Computed values

| Compound | Space group | System | Functional | Result |
|---|---|---|---|---|
| Cd₂AsCl | No. 156 | Cd-site Cu (3-fold site), with 5.56% copper and -1.2% equibiaxial strain parallel to (0001) in the ordered crystal's frame | PBE | lattice parameter a 4.454 Å; c-axis lattice parameter 7.173 Å; average distance from the impurity site to the 3 nearest atoms 2.347 Å; change in average atomic volume 0.044 % |
| K₂TaNbO₆ | No. 123 | Ta-site Ti, 1/4 substitution | LDA | lattice parameter a 3.951 Å; c-axis lattice parameter 7.902 Å; average distance from the impurity site to the 6 nearest atoms 1.971 Å; change in average atomic volume -0.643 % |
| FeB₄ | No. 58 | B-site C (7-fold site), with 3.12% carbon | r2SCAN | lattice parameter a 4.550 Å; lattice constant b 5.242 Å; c-axis lattice parameter 2.980 Å; average distance from the impurity site to the 7 nearest atoms 1.901 Å; change in average atomic volume -0.141 % |
| NiPtSi | P31m | - | PBEsol | lattice parameter a 6.439 Å; c-axis lattice parameter 3.232 Å |